Calculated properties

Within GGA-PBEsol, Ba4Sr2N3H3 (C2/m) (remark: doubtful) is found to have an electron effective mass of 0.53 m0.
Within rev-vdW-DF2, WSSe (Pnma) (remark: doubtful) is found to have an electron effective mass of 0.53 m0.
Within r²SCAN, CaHfV2O8 (I-4m2, No. 119) is found to have an electron effective mass of 1.00 m0.
ordered SrCuInSe2.5S0.5 (Cm, No. 8) was studied in r²SCAN, where its electron effective mass equals 0.17 m0.
Within r2SCAN+D3(BJ), a two-dimensional (2D) nanosheet of At2Br (C2, No. 5) (N = 3 layers) is found to have an electron effective mass of 0.63 m0.
Sr2MgV2O8 (R-3m) was studied in MGGAC, where its electron effective mass equals 2.20 m0.
A two-dimensional (2D) nanosheet of Bi5SbS2Te7 (Cm, No. 8) (layer number N = 1) was studied in rVV10, where its electron effective mass equals 0.10 m0.
GaB2N3 (Amm2, No. 38) was studied in rev-vdW-DF2, where its electron effective mass equals 0.56 m0.
Within r²SCAN, ordered SrHf0.5Zr0.5O3 (P4/m, No. 83) is found to have an electron effective mass of 0.53 m0.
Within rVV10, a two-dimensional (2D) nanosheet of MgGeF4 (P1, No. 1) (layer number N = 1) (remark: doubtful) is found to have an electron effective mass of 1.69 m0.
Y2TaBiO8 (I-4m2, No. 119) was studied in HSE06, where its electron effective mass equals 0.77 m0.
Within GAM, Cs2Pb2STe2 (C2/m, No. 12) is found to have an electron effective mass of 0.68 m0.
BaCuAgO2 (C2/c, No. 15) was studied in GGA-PBEsol, where its electron effective mass equals 0.39 m0.
La3YNi4O10 (Pm, No. 6) was studied in GGA-PBEsol, where its electron effective mass equals 1.72 m0.
Zn4AsP7 (P1) was studied in GGA-PBEsol, where its electron effective mass equals 0.49 m0.
GeI2 (R-3m) was studied in r2SCAN+rVV10, where its electron effective mass equals 0.30 m0.
Within LDA, ordered CdSe0.8Te0.2 (I-4, No. 82) is found to have an electron effective mass of 0.03 m0.
Within r²SCAN, a two-dimensional (2D) nanosheet of ordered WSSe0.5Te0.5 (Cm, No. 8) (N = 2 layers) is found to have an electron effective mass of 0.44 m0.
CdMg2HgS3Se (Amm2) was studied in optB88-vdW, where its electron effective mass equals 0.17 m0.
NaAgGa2Te4 (I-42m, No. 121) was studied in r²SCAN, where its electron effective mass equals 0.10 m0.
Within r²SCAN, Fr2AsOF5 (I4mm, No. 107) is found to have an electron effective mass of 0.66 m0.
A two-dimensional (2D) nanosheet of ordered BiOBr0.5I0.5 (P4mm, No. 99) (layer number N = 1) was studied in HSEsol, where its electron effective mass equals 0.22 m0.
Within HSE06+D3(BJ), a two-dimensional (2D) nanosheet of Na2ZrCl6 (sodium hexachlorozirconate) (R-3, No. 148) (layer number N = 1) is found to have an electron effective mass of 2.46 m0.
Within r²SCAN, Ba6PtS5 (C2/m, No. 12) (remark: doubtful) is found to have an electron effective mass of 1.30 m0.
Cs4TeHI (I4mm, No. 107) was studied in WC, where its electron effective mass equals 0.35 m0.
LiBaGaP2 (C2/m, No. 12) was studied in r2SCAN+D3(BJ), where its electron effective mass equals 0.36 m0.
Within WC, InAl2P3 (Cc, No. 9) is found to have an electron effective mass of 0.33 m0.
A sheet of Ca2HgI4 (R-3m) (1 layer) was studied in r2SCAN+rVV10, where its electron effective mass equals 0.61 m0.
A sheet of VPO5 (P4/nmm) (1 layer) was studied in rVV10, where its electron effective mass equals 2.11 m0.
Within HSE06+D3(BJ), ordered HgSe0.75S0.25 (Pm, No. 6) is found to have an electron effective mass of 0.33 m0.
Within r2SCAN+D3(BJ), a two-dimensional (2D) nanosheet of MgSb2F8 (C2/m, No. 12) (N = 2 layers) is found to have an electron effective mass of 1.90 m0.
Within r²SCAN, SrCaW2O8 (P2) is found to have an electron effective mass of 2.68 m0.